DFT results

Calculations on a single O2 molecule in an interstitial position in low-density (5.24 g/cm³) amorphous InGaZnO4 (at a site beside a void where it rests at charge 0 as a triplet O2 molecule, with O bonded to no metal, and O bonded to Zn at 2.40 Å) with HISS (remark: a learned potential made the glass; not checked against measurements, and a related check on crystals missed; one site in one model) yield a transition level below conduction band (0/-2) of 0.72 eV, a transition level below conduction band (0/-1) of 1.03 eV and a transition level below conduction band (-1/-2) of 0.41 eV.